{"formula": "neutral Sc atom interacting with a neutral Zn atom in vacuum", "case": "lowest-lying state found, measured from the free-atom dissociation limit", "xc": "scalar-relativistic r2SCAN", "remark": "not checked against measurements", "interatomic potential energy U(r) at r = 0.5 Å [eV]": 1132.7, "interatomic potential energy U(r) at r = 0.6 Å [eV]": 595.3, "interatomic potential energy U(r) at r = 0.7 Å [eV]": 339.4, "interatomic potential energy U(r) at r = 0.8 Å [eV]": 207.7, "interatomic potential energy U(r) at r = 0.9 Å [eV]": 132.4, "interatomic potential energy U(r) at r = 1 Å [eV]": 85.68}